First-principles data

amorphous Ga-Zn oxide (Ga:Zn = 1:2), O atom (bonded to 3 Zn; 3.36 Å from the defect) at an O vacancy (charge +2; the missing O was bonded to 1 Ga and 3 Zn; nearest metals Ga at 2.1 Å, Zn at 2.4 Å, Zn at 2.4 Å, Zn at 2.6 Å and Zn at 3.3 Å) | LAK on r2SCAN geometries (remark: such values missed their lab check; a learned potential made the glass; includes a lasting rearrangement of the glass) | quadrupole coupling C_Q of ¹⁷O: -2.49 MHz
decomposition of surface-bound CH3CH2OH to surface-bound CH2CH2OH and H on Ru(0001) with 5.9 coadsorbed Cl atoms per nm², 1.02 nm² cell | harmonic transition-state theory on optB88-vdW//rev-vdW-DF2 (remark: the same calculation in rev-vdW-DF2 missed its lab check on clean surfaces' barriers; the barrier may be too high, as the path starts above the reactants' lowest state) | log10 of the forward rate constant in s⁻¹ (200 °C): 3.3 | log10 of the forward rate constant in s⁻¹ (300 °C): 4.7 | log10 of the forward rate constant in s⁻¹ (400 °C): 5.7 | log10 of the backward rate constant in s⁻¹ (300 °C, per site at unit coverages): 8.1
bare tetragonal SrTiO3(001), SrO-ended, ordered monolayer of the thiol C8H18S (R-SH → RS* + H*, R = octyl, H* on a surface anion), 3.3 molecules per nm², 1 per cell | rev-vdW-DF2 | number of gauche bonds in the tails: 0 per cell | mean number of bonds to the surface: 2 per molecule | mean bond length from the molecule's S to the surface's Sr: 3.01 Å
the transition state of the gas-phase ligand exchange SiH2ClCH2CH3 + Zn(C2H5)2 → SiH2(CH2CH3)2 + Zn(C2H5)Cl, singlet path | ωB97X-D3(BJ) | Si-Cl distance (breaking bond): 2.27 Å | Si-Cl Mayer bond order (breaking bond): 0.74 | Zn-C distance (breaking bond): 2.08 Å | Zn-C Mayer bond order (breaking bond): 0.57 | Si-C distance (forming bond): 2.34 Å | Si-C Mayer bond order (forming bond): 0.49
reaction Al(C2H5)2(dmap)* → Al(C2H5)(dmap)* + C2H5* on Al-terminated Ni2Al3(10-11), dmap: 1-dimethylamino-2-propoxide | harmonic transition-state theory on optB88-vdW//rev-vdW-DF2 (remark: the same calculation in rev-vdW-DF2 missed its lab check on barriers; no saddle was found on the path) | log10 of the forward rate constant in s⁻¹ (200 °C): 8.4 | log10 of the forward rate constant in s⁻¹ (300 °C): 9.3 | log10 of the forward rate constant in s⁻¹ (400 °C): 9.9 | log10 of the backward rate constant in s⁻¹ (300 °C, per site at unit coverages): 3.5 | log10 of the reaction probability per collision from the gas (300 °C): 0.0
gaseous GaCl3(NH3), name: amminetrichlorogallium | binary-encounter-Bethe (BEB) theory on G0W0 levels//ωB97X-D3(BJ) (remark: this method missed its lab check) | peak total electron-impact ionization cross section: 15.9 Å²
clean InSb(110) surface, reaction Ga(C2H5)3(g) → Ga(C2H5)2* + C2H5* (dissociative adsorption; Ga(C2H5)2 goes to the Sb atom and C2H5 to the In atom) at two bonded surface atoms (bare In and bare Sb), 1.80 nm² cell | transition-state theory on HSE06-D3(BJ)//r2SCAN+rVV10 (remark: r2SCAN+rVV10 missed its lab check on barriers) | log10 of the rate constant of crossing the barrier in s⁻¹ (from the adsorbed state, 300 °C): 9.7 | log10 of the rate constant of crossing the barrier in s⁻¹ (from the adsorbed state, 400 °C): 10.0 | log10 of the rate constant of crossing the barrier in s⁻¹ (from the adsorbed state, 500 °C): 10.3
Mo impurity in the coherent twin boundary (Σ3 [1-10](111) symmetric tilt) of FCC Rh, substituting for Rh, 1.33 solute atoms per nm² | r2SCAN + Landauer transport (remark: this method missed its lab check on pure metals' clean boundaries; may not be converged) | specific resistance added to the clean boundary's: 0.0568 fΩ m² | specific resistance: 0.130 fΩ m² | mean electron reflection probability: 22.4 % | Landauer conductance per area: 1.716 ×10¹⁵ S/m²
V_N defect in the interface region of Al2SiO5 on GaN(0001), 0.8 Å into the GaN from interface 2, the N face, (000-1), of GaN against Al2SiO5, at a site bonded to 3 Ga + 1 Si | HSE06 hybrid DFT (remark: one site in one model; one charge is only metastable; includes a wider rearrangement of the stack; this method missed its lab check) | transition level above valence band of GaN (+1/0): 3.48 eV | transition level below conduction band of GaN (+1/0): -0.27 eV | transition level above valence band of amorphous Al2SiO5 (+1/0): 4.43 eV | transition level below conduction band of amorphous Al2SiO5 (+1/0): 1.28 eV | transition level above valence band of GaN (+1/-1): 3.41 eV | transition level below conduction band of GaN (+1/-1): -0.20 eV
Be-Ge co-doped wurtzite GaN with 25% Be and 25% Ge on the cation sites, stress-free, one quasi-random Ga24Be12Ge12N48 cell, single domain | HSE06 hybrid DFT (remark: the same calculation in r2SCAN+rVV10 missed its lab check) | piezoelectric constant d33: 1.6 pm/V | piezoelectric constant d31: -0.8 pm/V | piezoelectric constant d15: -1.4 pm/V | piezoelectric constant d33,f of a clamped film (along c): 1.27 pm/V
bond-breaking step AlH(CH3)Cl* → AlHCl* + CH3* on the Al/Cu-terminated (101) slab of θ-CuAl2 | harmonic transition-state theory on r2SCAN+rVV10//rev-vdW-DF2 (remark: the same calculation in rev-vdW-DF2 missed its lab check on barriers) | log10 of the forward rate constant in s⁻¹ (200 °C): 8.8 | log10 of the forward rate constant in s⁻¹ (300 °C): 9.4 | log10 of the forward rate constant in s⁻¹ (400 °C): 9.9 | log10 of the backward rate constant in s⁻¹ (300 °C, per site at unit coverages): 9.1 | log10 of the reaction probability per collision from the gas (300 °C): 0.0
hexagonal lanthanum oxide, defect pair of silicon replacing lanthanum and the hydrogen interstitial, charge +1, spin 1/2, about C1 symmetry, nucleus: La with 7 O at 2.32 to 2.86 Å, 3.79 Å from the atom with the most spin | PBEsol on HSE06 geometries (remark: this charge is never the stable one; probably depends on the cell's size) | net spin on the atom (in its Voronoi cell): 0.114 electrons
anatase TiO2 (I41/amd) with Cl/(Cl+O) = 0.781% (4.6×10²⁰ cm⁻³), periodic array of neutral dopants, at the undoped r2SCAN lattice, site symmetry m, no spin-orbit coupling | r2SCAN meta-GGA (remark: not checked against measurements; another form is close in energy, and other methods may prefer it) | band velocity relative to the undoped band's (corrected for the array's band folding, at the Fermi surface): 0.96 | spectral weight kept by the unfolded band (at the Fermi surface): 96 % | share of the band on Cl (at the Fermi surface): 0.1 % | share of the band on the replaced atom before doping (at the Fermi surface): 0.0 %
B3-type GaN with cation-site occupancies of 4.17% Sr and 4.17% Ge, stress-free, one quasi-random Ga44Sr2Ge2N48 cell | r2SCAN+rVV10 | mean Bader charge of Ga: 1.65 e | mean Bader charge of Ge: 2.04 e | mean Bader charge of Sr: 1.41 e | mean Bader charge of N: -1.65 e
clean, dimerized Si0.5Ge0.5(100) with p(2x2) dimer buckling, Zr atom (bonded to 4 Cl, and to 2 Ge of the surface) of intact adsorbed ZrCl4, coverage 0.82 per nm² | PBEsol ΔSCF on r2SCAN+rVV10 geometries (remark: its lab check passed, but had no case like this; one random arrangement of the alloy; its calibration, in a metal, may not carry over; less sure, as electrons probably drifted into a level that the hole pulls down; less sure for a transition metal in a compound) | core-level Zr 3d5/2 binding energy (from the vacuum level of the adsorbate-free surface, calibrated to one measured line): 186.17 eV
N_O at the 180° (21-30) domain wall in wurtzite ZnO, an IDB* with a kink every 2½ cells, whose step moves those kinks, charge -1, one defect per 89 Å² of wall | PBEsol on r2SCAN+rVV10 geometries (remark: not checked against measurements; uncorrected for its images' field, which can attract the wall) | barrier for the wall to step through the defect (easier direction): 0.425 eV | barrier for the wall to step through the defect (harder direction): 0.427 eV | highest overall climb for the wall to pass the defect (easier direction): 0.615 eV | highest overall climb for the wall to pass the defect (harder direction): 0.633 eV